Calculated properties

We ran DFT-r2SCAN on the point defect Va_As (q = 0) in As1 Cu1 Na1 (space group P6_3/mmc, #194) (24-atom cell, from the pure elements) (remark: doubtful: the cell, or its vacuum, may be too small for this result) and found that its formation enthalpy is 1.7 eV. We ran PBE+D4 on a neutral P vacancy (site 4 of 6) in Ga2AlP3 (space group P3m1) (36-atom cell, from the pure elements) (remark: doubtful: it includes the strain energy of another functional's geometry) and found that its formation enthalpy is 3.6 eV. We ran DFT-PBE on a neutral Co-on-Ta antisite in ScTaFeCo (space group P4mm) (32-atom cell, from the pure elements) and found that its formation enthalpy is 1.1 eV. We ran DFT (LDA) on the point defect Va_Ge (q = 0) (site 2 of 3) in Ge5 Si3 Sn2 (space group Cm, #8) (30-atom cell, from the pure elements) (remark: doubtful: it includes the strain energy of another functional's geometry) and found that its formation enthalpy is 2.3 eV. When the point defect Al_S (q = 0) in Al4 S1 Se3 (space group Cm, #8) (32-atom cell, from the pure elements) is calculated with r²SCAN+D3(BJ), the formation enthalpy is 5.0 eV. When the point defect Va_Ta (q = 0) (site 3 of 4) in C1 N2 Ta3 (space group Pmm2, #25) (24-atom cell, from the pure elements) is calculated with DFT-PBEsol, the formation enthalpy is 6.6 eV. We ran DFT-r2SCAN on the point defect C_i (q = 0) in Nb1 S1 (space group P-3m1, #164) (36-atom cell, Nb-rich) and found that its formation enthalpy is 2.6 eV. When the point defect F_i (q = 0) in Al1 As6 Ga5 (space group P3m1, #156) (36-atom cell, from the pure elements) is calculated with DFT-PBE (remark: doubtful), the formation enthalpy is -2.4 eV. When the point defect Va_Cd (q = 0) (site 1 of 2) in Cd2 Mg1 O6 Zn3 (space group Cm, #8) (36-atom cell, from the pure elements) is calculated with DFT-PBE, the formation enthalpy is 4.6 eV. We ran vdW-DF-C09 on the point defect F_i (q = 0) in Mo2 Se3 Te1 (space group P3m1, #156) (24-atom cell, from the pure elements) (remark: doubtful: it includes the strain energy of another functional's geometry) and found that its formation enthalpy is -0.3 eV. We ran r²SCAN+D4 on the point defect Va_Zn (q = 0) in B3 ZnO (32-atom cell, Zn-rich) and found that its formation enthalpy is 6.2 eV. When the point defect Va_S (q = 0) in S1 Se1 Ta1 (space group P6_3mc, #186) (24-atom cell, from the pure elements) is calculated with PBE+D3(BJ), the formation enthalpy is 3.3 eV.